Formula	Symmetry	Case	Theory	Binding energy of one added He atom [eV]	Volume that one added He atom takes up [Å³]	Change of the cell's net moment with one He atom added [μB]
Ti6CoAs2	P-62m	interstitial He atom	r²SCAN	-2.84	5.0	0.28